Simulation summary

C3 N1 Ti3 V1 (space group R3m); WC (remark: doubtful: it includes the strain energy of another functional's geometry); E_f -1.19 eV per atom
La3LuTe2SeS (space group Pm); r2SCAN (remark: doubtful: it includes the strain energy of another functional's geometry); E_f -1.95 eV per atom
ScOs2 (space group Fd-3m); LDA; E_f -0.30 eV per atom
Hg1 Pb2 Se5 Zn2 (space group R3m); r2SCAN; E_f -0.53 eV per atom
PoCl2 (space group Fm-3m); RPA@r2SCAN; E_f -0.03 eV per atom
ordered Pt2CuIn0.5Ga0.5 (space group I4/mmm); HSE06 (remark: doubtful: it includes the strain energy of another functional's geometry); E_f -0.56 eV per atom
PbZrN2 (space group R-3m); HSE06; E_f -0.58 eV per atom
Pb4CdS3Se2 (space group I4mm); r2SCAN; E_f -0.66 eV per atom